First-principles data

B3LYP-D4/C-PCM with no outer waters predicts that aqueous [Sr(C2HO4)(H2O)6]⁺ (dodecahedral, singlet, ligand bound by 2 carboxyl O, protonated at carboxyl O; ligand, in any protonation state: oxalate) has a shortest distance from Sr to a coordinated carboxyl O atom of 2.570 Å, a longest bond distance between Sr and a carboxyl O of the ligand of 2.686 Å, a length of the shortest Sr–OH₂ bond of 2.602 Å and a longest Sr–O(aqua) distance of 2.631 Å.